Calculated properties

At the PET-OMAD-S (machine-learned potential) level, rock-salt LaSe (space group Fm-3m) shows a bulk modulus K of 86 GPa. Experimentally, it has a bulk modulus of 74 GPa.